1. In$_2$Ga$_2$S$_3$Se (space group R3m, #160), +2% biaxial (0001) strain at constant perpendicular cell length: HSE06+D3(BJ) lowest Γ-point phonon frequency excluding acoustic modes (imaginary reported as negative) 22.29 cm^-1
2. BaLuAgSe$_3$ (space group Cmcm, #63): GGA-PBEsol harmonic average of the effective mass of holes over crystal directions 0.360 mₑ, Voigt–Reuss–Hill shear modulus 27.13 GPa, Hill Young's modulus E$_H$ 69.14 GPa, ν (Hill average) 0.274, longitudinal wave speed c$_L$ in a polycrystal 3.485 km/s
3. MgCoB (space group P4/nmm, #129): RPA@r2SCAN formation energy per atom -0.14 eV per atom
4. LiAuAs$_2$ (space group C2/m, #12), constrained to the LiAuP$_2$ lattice: HSE calculated bandgap energy 0.66 eV
5. IrAuCu$_2$ (space group R3m, #160), constrained to the NiAuCu$_2$ lattice: HISS density of states N(E) averaged over approximately E$_F$ ± 0.2 eV 0.434 states/eV per atom, average v$_F$ 6.381 10⁵ m/s
6. AgNi$_3$Al$_4$ (space group Cmmm, #65): GGA-PBEsol formation energy per atom -0.51 eV per atom
7. TiNbMoAl$_5$ (space group P4/mmm, #123): GGA-PBEsol (remark: without LO-TO splitting) highest Γ-point phonon frequency 340 cm^-1
8. Sc$_4$O$_4$I$_3$Br (space group Cm, #8): r2SCAN+D3(BJ) (remark: doubtful: the cell and its end members may not have kept one structure) E$_{mix}$ (ref. ScOI and ScOBr, both C2/m) -6.062 meV/atom